TiPtAl5 [P4/mmm] by mBEEF -> density of states within about 0.4 eV of the Fermi energy 0.441 states/eV per atom
Ti5Si3O [P63/mcm], Zr substituting for Ti (8-fold site), 3.33% Zr by GGA-PBEsol -> density of states within about 0.4 eV of the Fermi energy 0.547 states/eV per atom
Ta-Ru-Co compound Ta₂Ru₃Co₃ [P4mm, tetragonal], neutral Ru monovacancy (next to 4 Co, 4 Ru and 4 Ta), calculated in a cell of 32 atoms by AM05 -> density of states within about 0.4 eV of the Fermi energy 1.172 states/eV per atom
Sc-Pt-Ag-Cu compound Sc₄Pt₂AgCu [R3̄m, rhombohedral], neutral Cu-on-Ag antisite defect, calculated in a cell of 32 atoms by HISS -> density of states within about 0.4 eV of the Fermi energy 0.469 states/eV per atom
Nb-Au compound NbAu₂ [P6/mmm, hexagonal], Ge-for-Au substitution, 1-in-18 replacement by v2-sregTM -> density of states within about 0.4 eV of the Fermi energy 0.580 states/eV per atom
Ca₂MnNi₄As₃ (calcium manganese nickel arsenide) [P4̄m2, tetragonal] by LDA (remark: not the ground state) -> density of states within about 0.4 eV of the Fermi energy 0.659 states/eV per atom, spin polarisation near the Fermi level 1.00 %, maximum spin magnetic moment on a single atom 3.776 μB
MgCu₂O₄ (magnesium copper oxide) [Imma, orthorhombic] by HSE -> density of states within about 0.4 eV of the Fermi energy 0.078 states/eV per atom, spin polarisation near the Fermi level -2.78 %, maximum spin magnetic moment on a single atom 0.771 μB
TiMo₃N₄ (titanium molybdenum nitride) [P6₃/mmc, hexagonal], O-for-N substitution (next to 6 Mo), 1-in-16 replacement by HSE -> density of states within about 0.4 eV of the Fermi energy 0.392 states/eV per atom
Ag₂GeSiTe₄ [Fmm2, orthorhombic] by HSE -> density of states within about 0.4 eV of the Fermi energy 0.024 states/eV per atom, modulus of rigidity (Hill average) 13.83 GPa, Young's modulus (Voigt–Reuss–Hill average) 36.69 GPa, Poisson's ratio (Voigt–Reuss–Hill average) 0.327
Co₄PtPdFe₄Mn₂ [C2/m, monoclinic] by rMS-RPBEl -> density of states within about 0.4 eV of the Fermi energy 0.595 states/eV per atom, spin polarisation near the Fermi level -48.54 %, maximum spin magnetic moment on a single atom 3.750 μB
HfMoN₂ (hafnium molybdenum nitride) [P6̄m2, hexagonal], neutral Mo self-interstitial, calculated in a cell of 32 atoms by r²SCAN -> density of states within about 0.4 eV of the Fermi energy 0.421 states/eV per atom
Ti-Rh-Cu-Al compound Ti₃Rh₂Cu₂Al [Pmm2, orthorhombic] by r²SCAN -> density of states within about 0.4 eV of the Fermi energy 0.831 states/eV per atom
V-Mo compound V₁₀Mo [C2/m, monoclinic] by HSE -> density of states within about 0.4 eV of the Fermi energy 1.139 states/eV per atom
C15 Co₂Ti, La-for-Ti substitution, 1-in-8 replacement by HSEsol -> density of states within about 0.4 eV of the Fermi energy 0.849 states/eV per atom
Li-Rh-Ga compound LiRhGa₂ [Fm3̄m, cubic] by r²SCAN -> density of states within about 0.4 eV of the Fermi energy 0.340 states/eV per atom
Pd-Ga-Sn compound Pd₉GaSn₂ [P4/mmm, tetragonal] by AM05 -> density of states within about 0.4 eV of the Fermi energy 0.628 states/eV per atom
Al [Fm-3m] by LDA -> density of states within about 0.4 eV of the Fermi energy 0.386 states/eV per atom
Ta3W2Mo2 [Fmmm] by r2SCAN+SOC -> density of states within about 0.4 eV of the Fermi energy 0.619 states/eV per atom
La₅Si₂Sb [Fmmm, orthorhombic], Ge-for-Si substitution, 1-in-8 replacement by LDA -> density of states within about 0.4 eV of the Fermi energy 1.129 states/eV per atom
La-Pt-Bi compound LaPtBi [P6₃mc, hexagonal], neutral Pt monovacancy, calculated in a cell of 54 atoms by r2SCAN+SOC (remark: doubtful) -> density of states within about 0.4 eV of the Fermi energy 0.333 states/eV per atom
ScSnO₂ (scandium tin oxide) [R3̄m, rhombohedral], neutral Sn self-interstitial, calculated in a cell of 28 atoms by HSE -> density of states within about 0.4 eV of the Fermi energy 0.097 states/eV per atom
SnNb₄C₂P [P6̄m2, hexagonal] by r2SCAN+SOC -> density of states within about 0.4 eV of the Fermi energy 0.415 states/eV per atom
Zr₅NbC₅ (zirconium niobium carbide) [C2/m, monoclinic] by HSE -> density of states within about 0.4 eV of the Fermi energy 0.258 states/eV per atom
Ti-Mn-Au compound Ti₄MnAu₃ [P4/mmm, tetragonal], Zr-for-Ti substitution (13-fold site), doped with 6.25% zirconium by r²SCAN -> density of states within about 0.4 eV of the Fermi energy 0.726 states/eV per atom, spin polarisation near the Fermi level 12.60 %, maximum spin magnetic moment on a single atom 0.944 μB